First-principles data

* TiCr5Se6 in P-31m: MACE-MPA-0 (machine-learned potential) (remark: doubtful: the cell and its end members may not have kept one structure) ΔH_mix relative to TiSe (P63/mmc) and CrSe (P63/mmc) 20.88 meV per atom
* TiCrSe2 in P-31m: PBEsol (remark: doubtful: the cell and its end members may not have kept one structure) ΔH_mix relative to TiSe (P63/mmc) and CrSe (P63/mmc) 32.97 meV per atom
* Ti5CrSe6 in P-31m: PBEsol (remark: doubtful: the cell and its end members may not have kept one structure) ΔH_mix relative to TiSe (P63/mmc) and CrSe (P63/mmc) 30.19 meV per atom